Calculated properties

compound	space group	case	functional	result
Nb4AlC2P	P-6m2	-	HISS	near-Fermi-level density of states (DOS, window half-width ≈ 0.2 eV) 0.304 states/eV per atom
cubic NbWMo2	F-43m	-	PBEsol	near-Fermi-level density of states (DOS, window half-width ≈ 0.2 eV) 0.475 states/eV per atom; mean magnitude of the group velocity on the Fermi surface 7.287 10⁵ m/s; G_Hill 117.8 GPa; modulus of elasticity (Hill average) 308.0 GPa; elastic tensor component C11 470.6 GPa; elastic tensor component C12 164.6 GPa
orthorhombic Ag7Cu	Fmmm	-	WC	near-Fermi-level density of states (DOS, window half-width ≈ 0.2 eV) 0.268 states/eV per atom
tetragonal Ti4NbC4	I4/m	-	vdW-DF3-opt2	near-Fermi-level density of states (DOS, window half-width ≈ 0.2 eV) 0.427 states/eV per atom
orthorhombic ZrTi3N2	Amm2	-	r2SCAN	near-Fermi-level density of states (DOS, window half-width ≈ 0.2 eV) 0.465 states/eV per atom
orthorhombic HfIr	Pmma	-	HSE06	near-Fermi-level density of states (DOS, window half-width ≈ 0.2 eV) 0.383 states/eV per atom; mean magnitude of the group velocity on the Fermi surface 6.323 10⁵ m/s
orthorhombic Ta2Al	Fmmm	on the lattice of Mo2Al	PBEsol	near-Fermi-level density of states (DOS, window half-width ≈ 0.2 eV) 0.750 states/eV per atom; mean magnitude of the group velocity on the Fermi surface 4.714 10⁵ m/s; direction-averaged ω_p 6.074 eV; orientationally averaged ρλ figure of merit 7.890 10⁻¹⁶ Ω m²
orthorhombic Pb3SiGe4	Amm2	-	PBEsol	near-Fermi-level density of states (DOS, window half-width ≈ 0.2 eV) 0.179 states/eV per atom; G_Hill 20.10 GPa; modulus of elasticity (Hill average) 52.77 GPa; Poisson's ratio (Voigt–Reuss–Hill average) 0.313; longitudinal acoustic velocity (polycrystalline average) 3.297 km s⁻¹; isotropic aggregate V_S 1.721 km s⁻¹